A (202̄5) slab of Lu₂CuAl₃ (space group R3̄m) was studied in r2SCAN, where its E_surf equals 1.56 J/m².

Within r2SCAN, NaHfIr₄AlSi₂ (space group P4/mmm) is found to have a bulk modulus B0 of 172 GPa.

Cs₃Ir₂H₉ (space group R3̄c) was studied in r2SCAN, where its ΔEf equals -0.37 eV/atom.

Within G0W0@r2SCAN, α-MoO₃·H₂O is found to have a minimum over k of Ec(k) − Ev(k) in r2SCAN-based G0W0 of 5.76 eV and a difference between the direct and fundamental band gaps (G0W0 from r2SCAN) of 0.07 eV.

CdZn₄S₅ (space group I4̄) was studied in an optimally tuned hybrid (PBE-based), where its tuned short-range exact-exchange admixture equals 30.5 % and its spread of the WF selected for tuning equals 3.06 Å².

Within DD-RSH-CAM with spin-orbit coupling, GeSeS (space group I212121) is found to have a calculated lowest direct band-to-band transition energy minus band gap in DD-RSH-CAM of 0.21 eV.

Within r2SCAN+U, nickel metavanadate (space group P2/m) is found to have a density of 3.97 g/cm³ and a formation energy ΔEcp relative to the most competing phases of 20 meV per atom.

A (011̄8) slab of Th₄Ge₃Bi (space group R3̄m) was studied in r2SCAN+rVV10, where its E_surf equals 1.04 J/m².

KMnS₂ (space group P1̄) was studied in r2SCAN, where its maximum atomic magnetic moment μ_max equals 3.54 μB, its volume magnetization μ0M equals 0.00 T and its lowest energy among non-FM spin configurations, referenced to FM equals -93 meV per magnetic atom.

Y3Tl2C2 (space group R-3m) was studied in r2SCAN, where its ΔEf equals -0.40 eV/atom.

A (112̄0) slab of Co₂GaGe₂ (space group P3̄m1) (ISPIN = 1) was studied in PBEsol, where its E_surf equals 1.30 J/m².

Within r2SCAN+rVV10, BaIrSn (space group P4/nmm) is found to have a bulk modulus B0 of 43 GPa.

Within r2SCAN+rVV10, Ag₂Bi₂SeS₃ (space group Imm2) is found to have a ΔEf of -0.29 eV/atom.

Within r2SCAN, TaMoS₄ (space group Pmma) is found to have an atomic volume of 19.6 Å3/atom.

Cd₂BeSe₃ (space group Cmc2₁) was studied in HSE06, where its calculated energy gap equals 2.38 eV.

Within the study of doping limits (r2SCAN+rVV10, against HSE06's band edges), GeSi₇ (space group I2₁3) is found to have a CBM energy minus n-type Fermi-level pinning energy of -1.14 eV and a Fermi-level limit for hole doping, measured upward from the top of the valence band of -1.39 eV.

Ta₂Ni₁₀PoTeSe₂ (space group Amm2) was studied in r2SCAN+rVV10, where its atomic volume equals 15.9 Å3/atom.

TiNbB₄ (space group Pmmm) was studied in LDA, where its ΔEf equals -0.98 eV/atom.

Within HSE06, Cs3K(TeO3)2 (space group P-1) is found to have a calculated energy gap of 4.56 eV.

BaCaIr₄ (space group P3̄m1) was studied in r2SCAN, where its magnetization M equals 0.00 μB/atom.

Within r2SCAN+rVV10, K₂PdAs₂ (space group Cmcm) is found to have a magnetization M of 0.00 μB/atom.

BiCdSbO₆ (space group P312) was studied in r2SCAN, where its bulk modulus B0 equals 117 GPa.

Ta₃V₂Si₃B (space group P6₃/mcm) was studied in r2SCAN, where its calculated energy gap equals 0.00 eV.

Within r2SCAN+rVV10, K₃Mg₂F₇ (space group I4/mmm) is found to have an atomic volume of 13.6 Å3/atom.

MgBe₂SeS₂ (space group Imm2) was studied in r2SCAN+rVV10, where its bulk modulus B0 equals 78 GPa.

A (101̄1) slab of Mn₉Pd₁₀Ge₈ (space group R3m) was studied in RPBE (remark: on the Pd3Ge side of (10−11), O next to Mn, H to Mn and Pd), where its RPBE energy of H₂O fragments coadsorbed on neighboring sites equals -0.21 eV.

Within r2SCAN, Hf₂ZnGe₃Se (space group P4/nmm) is found to have an atomic volume of 17.7 Å3/atom.

Ta3S (space group P4/nmm) (no spin) was studied in r2SCAN+rVV10, where its ΔEf equals -0.53 eV/atom.

Within r2SCAN, CaYHf₈C₃N₇ (space group P2/m) is found to have a magnetization M of 0.00 μB/atom.

Within r2SCAN, Ag₄MgCd₈In₃Se₁₅I (space group Pm) is found to have an atomic volume of 28.8 Å3/atom.

La₇Mn₇TaO₂₄ (space group R3) was studied in HSE06 (remark: the magnetic order is undecided), where its magnetization M equals 0.69 μB/atom.

K₇SmIrTa₇O₂₄ (space group P1) was studied in r2SCANh (remark: 4f moments left out; the magnetic order is undecided), where its magnetization M equals 0.05 μB/atom.